DFT results

Zr2GeSiO8 (Cmmm); DFT (PBEsol); mass density 5.316 g cm⁻³; average nearest-neighbor distance 1.876 angstrom; unit cell dimension a 6.453 angstrom; b 6.605 angstrom; c-axis lattice parameter 6.026 angstrom; mean bond length between the Zr site and its 6 nearest neighbours 2.074 angstrom
C1 Cr4 N3 (No. 47); DFT (PBEsol); mass density 6.534 g cm⁻³; average nearest-neighbor distance 2.001 angstrom; unit cell dimension a 2.870 angstrom; b 4.033 angstrom; c-axis lattice parameter 5.752 angstrom; mean bond length between the Cr site and its 6 nearest neighbours 2.027 angstrom
Hf3 O8 Zr1 (No. 25); r2SCAN meta-GGA; mass density 9.370 g cm⁻³; average nearest-neighbor distance 2.061 angstrom
Al1 Ga1 In2 Se6 (No. 187); DFT (PBEsol); mass density 5.460 g cm⁻³; average nearest-neighbor distance 2.567 angstrom; unit cell dimension a 4.173 angstrom; c-axis lattice parameter 16.14 angstrom; first-shell ⟨d⟩ at the Se site 2.604 angstrom
Mg3 O6 W1 (No. 148); r2SCAN meta-GGA; mass density 5.386 g cm⁻³; average nearest-neighbor distance 1.946 angstrom; unit cell dimension a 8.615 angstrom; c-axis lattice parameter 10.15 angstrom; mean bond length between the Mg site and its 6 nearest neighbours 2.115 angstrom
perovskite BaSnO₃, -1% axial strain in the [001] direction; DFT (PBE); mass density 6.925 g cm⁻³; average nearest-neighbor distance 2.257 angstrom; minimum first-shell coordination distance d_min of Sn 2.072 angstrom; maximum distance from Sn to its first-shell neighbors 2.097 angstrom; mean ε_trans 0.232 %; vs measured: unstrained BaSnO3 (cubic, Pm-3m): density 7.23 g/cm³ (calculated from lattice constant)
Hf1 V1 (No. 221); DFT (PBEsol) (remark: not the ground state); mass density 10.99 g cm⁻³; average nearest-neighbor distance 2.823 angstrom; unit cell dimension a 3.260 angstrom; mean bond length between the Hf site and its 8 nearest neighbours 2.823 angstrom
LaVTe4 (P2/m); PBE+D3(BJ); mass density 6.345 g cm⁻³; average nearest-neighbor distance 2.780 angstrom; unit cell dimension a 5.708 angstrom; b 4.147 angstrom; c-axis lattice parameter 7.852 angstrom; β angle of the conventional unit cell 99.63 °